Q: What does r2SCAN+rVV10 give for a single Cu adatom on 0.25 ML I/Cu(111) (remark: the added element's arrangement is assumed)?
A: The d_min(adatom–Cu) at the lowest-energy adsorption site is 2.49 angstrom, the had at the global-minimum site (zero at the clean surface's outermost atom) is -0.26 angstrom, the Bader charge at the most stable site is 0.32 e and the absolute value of the Hirshfeld-projected spin moment on the adatom, most stable site is 0.00 Bohr magnetons.